| Formula | Symmetry | System | Theory | Result |
|---|---|---|---|---|
| Rh3Ru | P4/mmm, No. 123 | (110) face, film 3.8 angstroms in thickness | SevenNet-0 (machine-learned potential) | E_surf 1.89 J/m^2 |
| Nb3S6Sn | P6_322, No. 182 | neutral Nb self-interstitial (Nb_i), periodic cell with 40 atoms | r²SCAN | N(E) within ~0.4 eV of E_F 0.297 states/eV per atom |